YPt₂Ga(112̄0) in #194 (10.8 Å thick film) was studied in r²SCAN, where its γ_surf equals 1.42 J m⁻².
Within SevenNet-l3i5+D3(BJ) (machine-learned potential), chlorine replacing oxygen (ClO) in Ba₂IrZnO₆ in #225 (1-in-18 replacement) (remark: not the ground state) is found to have a substitution energy E_sub of 1.12 eV.
ScZrS(100) in #129 (3.6 Å thick film) was studied in HSE, where its density of electronic states g(E) within roughly 0.2 eV on either side of the Fermi level equals 0.527 states/eV per atom.
RbBrCl₂ in #166 was studied in r²SCAN+D3(BJ), where its calculated largest energy gap near the Fermi level equals 2.595 eV and its calculated energy of the lowest unoccupied state relative to the highest occupied state equals 2.595 eV.